Relaxed structures from a DFT study of Cl at the asymmetric 104° grain boundary (2 -3 5)/(-1 0 -1) in MnP-type NiSi

They can include metastable forms and reference structures, such as a clean host or a free molecule. Learned potentials proposed many of the starting structures, and made any amorphous part.

The guest in the perfect crystal (ClNi72Si72), relaxed in r2SCAN:
145
Lattice="12.5625 0 0 3.4663 12.0748 0 0.1865 -5.8063 11.2966" pbc="T T T"
Si 12.674 1.258 0.415
Si 2.817 3.293 0.41
Si 5.439 5.303 0.38
Si 8.096 7.307 0.36
Si 10.761 9.309 0.353
Si 13.427 11.286 0.375
Si 5.469 -0.291 1.008
Si 8.13 1.729 1.002
Si 10.782 3.747 1.007
Si 13.449 5.74 0.99
Si 3.577 7.748 1.007
Si 6.252 9.785 0.973
Ni 10.421 1.489 1.149
Ni 13.06 3.481 1.141
Ni 5.861 7.521 1.15
Ni 8.523 9.523 1.135
Ni 1.439 -0.492 1.199
Ni 7.746 -0.544 1.159
Ni 4.126 1.515 1.232
Ni 6.766 3.531 1.219
Ni 3.18 5.487 1.169
Ni 9.425 5.54 1.2
Ni 12.09 7.546 1.2
Ni 14.776 9.542 1.215
Ni 4.532 9.311 2.543
Ni 3.73 -0.757 2.555
Ni 9.955 -0.709 2.597
Ni 6.399 1.255 2.572
Ni 12.644 1.321 2.629
Ni 2.751 3.306 2.645
Ni 9.052 3.263 2.57
Ni 5.419 5.315 2.633
Ni 11.718 5.267 2.561
Ni 8.084 7.33 2.621
Ni 14.378 7.265 2.55
Ni 10.726 9.345 2.598
Si 12.261 -0.941 2.728
Si 13.002 9.082 2.735
Si 2.374 1.043 2.774
Si 5.043 3.051 2.796
Si 7.702 5.062 2.782
Si 10.362 7.065 2.766
Si 7.711 -0.506 3.41
Si 10.383 1.509 3.406
Si 13.047 3.508 3.402
Si 3.159 5.517 3.418
Si 5.849 7.542 3.404
Si 8.515 9.557 3.394
Si 3.301 8.125 4.027
Si 2.588 -1.996 4.106
Si 5.231 0.019 4.122
Si 7.893 2.037 4.137
Si 10.564 4.032 4.126
Si 13.228 6.014 4.115
Si 10.552 -1.498 4.607
Si 13.281 0.53 4.724
Si 8.705 6.502 4.738
Si 11.311 8.516 4.712
Ni 0.406 -1.693 4.798
Si 3.375 2.48 4.753
Si 6.037 4.497 4.773
Ni 13.533 8.198 4.803
Ni 2.998 0.232 4.901
Ni 5.651 2.225 4.926
Ni 8.325 4.245 4.923
Ni 10.969 6.243 4.902
Ni 4.676 6.31 4.912
Ni 7.372 8.312 4.945
Ni 6.556 -1.749 4.957
Ni 9.222 0.273 4.959
Ni 11.892 2.27 4.968
Ni 14.56 4.263 4.955
Ni 8.834 -2.03 6.302
Ni 11.535 0.004 6.306
Ni 1.661 1.984 6.336
Ni 4.326 3.969 6.342
Ni 7.02 5.992 6.341
Ni 9.658 8.006 6.331
Ni 11.333 -2.535 6.368
Ni 2.663 -1.925 6.368
Ni 5.221 0.013 6.391
Ni 7.891 2.029 6.4
Ni 10.567 4.042 6.395
Ni 13.141 5.966 6.374
Si 3.561 7.787 6.364
Si 7.503 -0.233 6.548
Si 4.893 -2.257 6.565
Si 10.172 1.779 6.552
Si 12.838 3.731 6.568
Si 2.84 5.617 6.609
Si 5.848 7.879 6.606
Si 13.102 -1.589 7.126
Si 13.402 8.102 7.128
Si 2.996 0.24 7.183
Si 5.655 2.227 7.189
Si 8.323 4.233 7.188
Si 10.967 6.243 7.185
Si 7.681 -3.263 7.91
Si 10.296 -1.167 7.919
Si 13.035 0.776 7.909
Si 3.155 2.717 7.919
Si 5.818 4.786 7.905
Si 8.544 6.774 7.917
Si 5.839 -0.803 8.524
Si 8.503 1.209 8.529
Si 11.181 3.218 8.527
Si 3.209 -2.815 8.551
Si 13.849 5.199 8.556
Ni 5.483 -3.077 8.693
Ni 8.109 -1.062 8.687
Ni 10.796 0.963 8.684
Ni 13.469 2.939 8.69
Ni 7.153 3.01 8.742
Ni 3.555 4.811 8.685
Ni 6.423 6.969 8.683
Ni 11.567 -2.861 8.756
Ni 1.859 -1.004 8.789
Ni 4.495 0.992 8.754
Ni 9.828 5.006 8.755
Ni 12.479 6.994 8.793
Cl 3.823 7.45 8.899
Ni 4.141 -1.283 10.115
Ni 6.777 0.723 10.1
Ni 9.444 2.731 10.096
Ni 12.113 4.721 10.109
Ni 1.568 -3.256 10.207
Ni 7.675 -3.267 10.179
Ni 10.345 -1.232 10.188
Ni 13.037 0.777 10.173
Ni 3.128 2.721 10.191
Ni 5.812 4.798 10.155
Ni 14.736 6.666 10.203
Ni 8.549 6.804 10.19
Si 9.957 -3.516 10.326
Si 12.652 -1.488 10.319
Si 2.763 0.491 10.346
Si 5.421 2.527 10.317
Si 8.098 4.544 10.314
Si 10.79 6.534 10.344
Si 8.097 -1.042 10.95
Si 10.777 0.973 10.943
Si 2.847 -5.085 10.959
Si 5.448 -3.049 10.96
Si 13.452 2.976 10.954
Si 3.577 4.93 10.96

The guest in the perfect crystal (ClNi72Si72), relaxed in r2SCAN:
145
Lattice="12.5625 0 0 3.4663 12.0748 0 0.1865 -5.8063 11.2966" pbc="T T T"
Si 8.092 7.315 0.337
Si 12.746 1.141 0.385
Si 2.82 3.275 0.411
Si 5.436 5.287 0.369
Si 10.785 9.319 0.354
Si 13.443 11.276 0.425
Si 5.463 -0.3 1.006
Si 8.096 1.727 1.032
Si 13.475 5.779 1.033
Si 3.587 7.753 1.008
Si 6.259 9.752 0.977
Si 10.75 3.786 1.149
Ni 5.86 7.498 1.145
Ni 8.539 9.517 1.127
Ni 1.449 -0.54 1.218
Ni 7.74 -0.548 1.169
Ni 4.116 1.493 1.224
Ni 10.382 1.452 1.193
Ni 6.746 3.532 1.214
Ni 13.104 3.501 1.172
Ni 3.2 5.493 1.168
Ni 9.415 5.559 1.183
Ni 12.112 7.577 1.212
Ni 14.799 9.543 1.233
Ni 3.721 -0.778 2.554
Ni 6.397 1.239 2.581
Ni 12.644 1.275 2.622
Ni 2.755 3.293 2.639
Ni 9.028 3.251 2.587
Ni 5.412 5.308 2.635
Ni 11.738 5.303 2.57
Ni 8.091 7.319 2.601
Ni 14.419 7.282 2.586
Ni 4.523 9.283 2.577
Ni 10.769 9.35 2.613
Ni 9.977 -0.73 2.66
Si 12.262 -0.989 2.786
Si 2.37 1.026 2.772
Si 5.037 3.037 2.792
Si 7.69 5.061 2.779
Si 10.367 7.09 2.759
Si 13.055 9.085 2.785
Si 7.725 -0.521 3.432
Si 10.392 1.497 3.43
Si 13.047 3.506 3.391
Si 3.172 5.506 3.429
Si 5.858 7.52 3.411
Si 8.523 9.543 3.374
Si 2.567 -2.009 4.11
Si 5.222 0 4.114
Si 10.571 4.038 4.116
Si 13.252 6.043 4.125
Si 3.363 8.056 4.134
Si 7.893 2.012 4.153
Si 13.275 0.483 4.732
Si 3.374 2.468 4.748
Si 8.71 6.497 4.729
Si 11.361 8.513 4.726
Si 10.597 -1.552 4.782
Si 6.045 4.478 4.752
Ni 0.319 -1.793 4.899
Ni 2.987 0.208 4.888
Ni 5.656 2.213 4.919
Ni 8.33 4.234 4.91
Ni 14.546 4.244 4.949
Ni 10.988 6.251 4.878
Ni 7.393 8.317 4.939
Ni 13.657 8.262 4.897
Ni 6.531 -1.769 4.951
Ni 9.24 0.252 4.987
Ni 11.915 2.292 4.958
Ni 4.693 6.282 4.982
Ni 8.781 -2.035 6.288
Ni 11.56 0.055 6.293
Ni 1.649 2.005 6.315
Ni 4.328 3.979 6.326
Ni 7.004 5.991 6.324
Ni 9.637 8.02 6.307
Ni 2.555 -1.996 6.37
Ni 5.199 0.021 6.376
Ni 7.896 2.022 6.406
Ni 10.565 4.066 6.379
Si 2.928 5.732 6.449
Ni 13.232 6.054 6.375
Si 5.709 7.823 6.448
Ni 3.372 8.038 6.354
Si 4.832 -2.247 6.545
Si 7.465 -0.228 6.529
Si 10.179 1.819 6.535
Si 12.846 3.794 6.551
Si 12.936 -1.648 7.129
Si 2.986 0.249 7.133
Si 10.957 6.258 7.129
Si 13.501 8.248 7.127
Si 5.65 2.217 7.182
Si 8.332 4.237 7.177
Si 10.113 -0.917 7.768
Si 7.664 -3.288 7.881
Si 13.07 0.781 7.887
Si 3.143 2.759 7.9
Si 5.853 4.735 7.89
Si 8.502 6.797 7.897
Si 3.183 -2.84 8.493
Si 5.79 -0.8 8.505
Si 8.519 1.198 8.539
Si 11.195 3.273 8.513
Si 13.876 5.217 8.493
Cl 3.937 7.297 8.483
Si 11.436 -2.673 8.555
Ni 3.59 4.869 8.632
Ni 6.351 6.947 8.633
Ni 5.45 -3.07 8.674
Ni 8.033 -1.071 8.677
Ni 1.906 -0.969 8.712
Ni 4.464 0.997 8.735
Ni 10.837 1.041 8.68
Ni 7.167 2.994 8.734
Ni 13.47 2.972 8.676
Ni 9.832 5.041 8.735
Ni 12.427 6.96 8.71
Ni 4.119 -1.295 10.106
Ni 10.327 -1.196 10.099
Ni 6.767 0.712 10.092
Ni 9.464 2.743 10.093
Ni 12.138 4.747 10.109
Ni 5.825 4.771 10.147
Ni 1.622 -3.262 10.159
Ni 7.597 -3.257 10.156
Ni 13.059 0.859 10.158
Ni 3.141 2.74 10.176
Ni 14.705 6.596 10.163
Ni 8.523 6.795 10.174
Si 9.739 -3.719 10.32
Si 12.903 -1.329 10.318
Si 2.779 0.505 10.345
Si 5.425 2.512 10.31
Si 8.107 4.536 10.303
Si 10.771 6.527 10.344
Ni 11.757 -3.104 10.691
Si 2.822 -5.098 10.929
Si 8.101 -1.051 10.934
Si 10.797 0.977 10.939
Si 3.577 4.938 10.928
Si 5.416 -3.056 10.952
Si 13.472 3.013 10.954
